Computed values

| compound | space group | system | functional | remark | result |
|---|---|---|---|---|---|
| InP | - | vacancy–nitrogen complex (V_In–N_P), charge -2, spin 1/2, about Cs symmetry, nucleus: In with 4 P at 2.55 to 2.58 Å, 2.56 Å from the atom with the most spin, mean of 2 alike | PBEsol on HSE06 geometries | the isotropic part lacks core polarization | isotropic ¹¹⁵In hyperfine coupling a -61.5 MHz; axial ¹¹⁵In hyperfine coupling b (A∥ = a + 2b) -1.41 MHz |
| Si-N cleavage by aqueous HO₂⁻ (O-O bond preserved) in a Si(CH₃)₂(NH₂)-NHSiH₃ cluster representing SiCN | - | 3 extra explicit H2O, [etchant] = 1 M, associative pathway | ωB97M-V/C-PCM//B3LYP-D4 | this method missed its lab check; the change with temperature is unreliable; ωB97M-V's Si-N barriers are far below those from measured etch rates | log10 of the Eyring rate per bond in s⁻¹ (80 °C, 1 mol/L of etchant) -1.6 |
| hexagonal NTa | P-62m | magnesium replacing tantalum, most stable of the symmetry-inequivalent sites | optB86b-vdW on r2SCAN geometries | not checked against measurements; may not be converged with the cell's size | solution energy (against bulk Mg and bulk Ta) 0.51 eV |
| SiC (4H polytype, (11-20) face, H-covered) | - | reaction AlCH3(g) + H* → AlH(CH3)* (insertion in a surface bond) at a surface Si atom, simulation box cross-sectional area: 1.07 nm2 | RPBE//r2SCAN+rVV10 | not checked against measurements | activation barrier (from the adsorbed state) 1.13 eV; transition-state energy (relative to the separated reactants) 1.20 eV; reverse barrier 1.81 eV; overall barrier (largest rise from any state to a later one) 1.20 eV |
| sapphire (Al₂O₃) | - | vacancy–yttrium complex (V_O–Y_Al), total magnetization (μB): 0 for q = 0, 1 for q = -1 | r2SCAN | - | mass-weighted displacement ΔQ between the charge states (0/-1) 1.91 amu^½ Å; largest displacement of an atom between the charge states (0/-1) 0.18 Å |
| monoclinic HfO₂ | P2₁/c | niobium–indium complex (Nb_Hf–In_Hf), charge +1, spin 1/2, about C1 symmetry, nucleus: Hf with 7 O at 2.04 to 2.20 Å, 2.14 Å from the atom with the most spin | HSE06 | the isotropic part lacks core polarization | isotropic ¹⁷⁷Hf hyperfine coupling a -18.6 MHz; axial ¹⁷⁷Hf hyperfine coupling b (A∥ = a + 2b) -0.78 MHz |
| single adatom of Mg at a step of type A (square microfacet) on Au(111) | - | - | transition-state theory on PBEsol with r2SCAN+rVV10's prefactor | the same calculation in r2SCAN+rVV10 missed its lab check on barriers; the adatom is metastable, as it's lower once it enters or rearranges the surface; the prefactor is assumed, and may be tenfold off | rate per path of descending the step by exchange (25 °C) 1.3e+10 s⁻¹; rate per path of descending the step by exchange (100 °C) 3.5e+10 s⁻¹ |
| adsorbate-free Pt(111) surface | - | ordered monolayer of the carboxylic acid C7H5F9O2 (R-COOH → RCOO* + ½ H2, R = 1H,1H,2H,2H-perfluorohexyl), coverage 3.75 molecules nm⁻², 1 per surface cell | BEEF-vdW on rev-vdW-DF2 geometries | not checked against measurements | reaction energy per molecule (from the uncoated surface and the gas, negative if favourable) -0.37 eV; work function of the uncoated surface 5.91 eV |
| Al-doped Zn₂SnO₄ (P₄₁₂₂) with 3.12% of the Zn sites substituted (7.7×10²⁰ cm⁻³) | - | periodic supercell, dopant charge state q = 0, site next to 6 O, undoped r2SCAN cell parameters, SOC not included | LAK on r2SCAN geometries | the same calculation in HSE06 missed its lab check | optical effective mass along c (undoped host with as many electrons in rigid bands) 0.403 m_e; optical effective mass perpendicular to c (undoped host with as many electrons in rigid bands) 0.398 m_e |
| tetragonal Pt₂Si | I4/mmm | free-standing 1.83 nm thick (112) film, 9-layer slab | RPBE on rescaled r2SCAN geometries | - | density of states at the Fermi level 0.293 states/(eV atom) |
| MgO | - | fluorine–fluorine complex (F_O–F_O), charge +1, spin 1/2, about D2h symmetry, nucleus: O with 6 Mg at 2.02 to 2.14 Å, 2.02 Å from the atom with the most spin, mean of 4 alike | DD-PBE0 on HSE06 geometries | this charge is never the stable one | isotropic ¹⁷O hyperfine coupling a -20.3 MHz; axial ¹⁷O hyperfine coupling b (A∥ = a + 2b) -0.67 MHz; net spin on the atom (in its Voronoi cell) 0.006 electrons |
| AlN | - | titanium–calcium complex (Ti_Al–Ca_Al), charge +1, spin 1/2, about C1 symmetry, nucleus: Al with 4 N at 1.85 to 1.90 Å, 1.9 Å from the atom with the most spin, the higher in isotropic coupling's size of 2 such | r2SCAN on HSE06 geometries | the isotropic part lacks core polarization | isotropic ²⁷Al hyperfine coupling a -26.6 MHz; axial ²⁷Al hyperfine coupling b (A∥ = a + 2b) 0.57 MHz |
| ferroelectric LiNbO3 | R3c | Ba on Nb's site | HSE06 | - | highest stable charge 3 e; lowest stable charge -3 e |
| [Sn(C₂H₄NO₂)(OH)₅]2− in water | - | octahedral, singlet, ligand bound by 1 amine N; ligand, in any protonation state: glycinate | ωB97M-V/SMD//B3LYP-D4 with no outer waters | - | intrinsic atomic orbital charge on Sn 1.90 e; intrinsic atomic orbital charge on the glycinate ligand -0.72 e; mean intrinsic atomic orbital charge per hydroxide ligand -0.64 e; intrinsic atomic orbital charge on the most positive H 0.376 e |
| a single Mn adatom at a B step (with a triangular microfacet) of Ag(111) | - | - | transition-state theory on RPBE with r2SCAN+rVV10's prefactor | the same calculation in r2SCAN+rVV10 missed its lab check on barriers | rate per path of hopping along the step's foot (25 °C) 6.7e+08 s⁻¹; rate per path of hopping along the step's foot (100 °C) 3.3e+09 s⁻¹; rate per path of hopping along the step's foot (250 °C) 2e+10 s⁻¹; rate per path of hopping along the step's foot (400 °C) 5.6e+10 s⁻¹ |
| m-HfO₂ (-111) slab in vacuum (P21/c, 6 cation layers) | - | 2 H₂O per side, doping 2 Gd_Hf and 1 V_O per 44 Å² cell, dopants in the cation layer under the surface one | LDA on r2SCAN+rVV10 geometries | the same calculation in r2SCAN+rVV10 missed its lab check | segregation energy from the film's middle (negative if favorable) -0.301 eV per Gd |
| Mo | Im-3m | ordered alloy with Ga on 1 of 16 Mo sites, Mo₁₅Ga cell in Pm-3m, no net charge, uniaxial-stress tension in [100], other stress components zero | r2SCAN | - | true tensile stress (at 1% tensile strain) 3.38 GPa; true tensile stress (at 2.5% tensile strain) 8.09 GPa; true tensile stress (at 5% tensile strain) 15.0 GPa; true tensile stress (at 7.5% tensile strain) 20.3 GPa; true tensile stress (at 10% tensile strain) 24.3 GPa; true tensile stress (at 12.5% tensile strain) 25.7 GPa |
| 0.25 ML O(hcp)/Ru(0001)-(2×2) | - | C atom (bonded to 2 H, N and C; C-N 1.46 Å, C-C 1.53 Å; one of 5 alike) of intact adsorbed Hf(NEt2)4, adsorbate coverage of 0.57 per nm² | r2SCAN+rVV10 | - | bond length C-H 1.10 Å; height above the adsorbate-free surface's top heavy atom 5.1 Å |
| In₂O₃ (amorphous) | - | O atom (neighbours In at 2.14 Å (which has 5 O), In at 2.15 Å (6 O), In at 2.21 Å (5 O), In at 2.38 Å (6 O); 2.42 Å from the defect) at an O vacancy (charge 0; the missing O was bonded to 4 In; nearest metals In at 2.0 Å, In at 2.2 Å, In at 2.5 Å, In at 2.5 Å and In at 3.4 Å) | r2SCAN with a full core hole | such values missed their lab check; a learned potential made the glass; it may ionize in a larger cell | shift of the onset of the O K-edge absorption (relative to the same atom without the defect) -0.70 eV; shift of the centroid of the O K-edge absorption (relative to the same atom without the defect) -0.16 eV |
| amorphous phase of Hf₂Si₂O₅N₂ | - | one H2O molecule, static geometry at the minimum-energy site of one simulation cell, centre 2.17 Å from the closest atom of the guest-free glass, closest contact H···O = 1.76 Å | r2SCAN+rVV10 | a learned potential made the glass; for the intact gas, which may also react with the glass | harmonic wavenumber of the guest with the glass held still (7th highest mode) 370 cm-1; harmonic wavenumber of the guest with the glass held still (8th highest mode) 320 cm-1; harmonic wavenumber of the guest with the glass held still (9th highest mode) 240 cm-1 |
| amorphous oxide of In and Zn in the atomic ratio 5:1 | - | O atom (neighbours Zn at 2.12 Å (which has 5 O), In at 2.13 Å (5 O), In at 2.14 Å (5 O), In at 2.21 Å (5 O); 2.67 Å from the defect) at interstitial H (charge -1; as H on metal; nearest metals In at 1.9 Å, In at 1.9 Å, In at 3.2 Å, In at 3.2 Å and In at 3.5 Å) | LAK on r2SCAN geometries | such values missed their lab check; a learned potential made the glass; usually not the lowest form at this charge; includes a lasting rearrangement of the glass | quadrupole coupling C_Q of ¹⁷O 2.69 MHz; field-gradient asymmetry η 0.50 |
| the reaction CH3CHCHC* → CH2CHCHC* + H* on Si-terminated hexagonal MoSi2(10-11) | - | - | r2SCAN+rVV10//rev-vdW-DF2 | the same calculation in rev-vdW-DF2 missed its lab check | activation barrier from the adsorbed reactant 1.49 eV |
| Ti-on-Ni substitutional defect at a CsCl-type NiAl Σ5 (210)[001] symmetric tilt CSL boundary | - | solute concentration per unit boundary area: 1.36 nm⁻² | r2SCAN | not checked against measurements | segregation energy from the same sort of site in bulk NiAl (negative if bound) (most stable site) -1.09 eV |
| OH-terminated α-cristobalite SiO₂(101), 4.9 single SiOH/nm² | - | reaction O-Co(C5H5)* + HCOOH → O-Co(O2CH)* + CpH (co-reactant's ligand exchange; following O-H* + CoCp2 → O-Co(C5H5)* + CpH; the grafted Co is bonded to one O and one OH of the surface), slab model with a 1.63 nm² lateral cell | transition-state theory on RPBE//r2SCAN+rVV10 | r2SCAN+rVV10 missed its lab check on barriers; a lower path may exist; a spin crossing wasn't calculated; its electronic state is in doubt; the reference surface isn't in its lowest form | log10 of the rate constant of crossing the barrier in s⁻¹ (from the adsorbed state, 300 °C) 7.2; log10 of the rate constant of crossing the barrier in s⁻¹ (from the adsorbed state, 400 °C) 8.1 |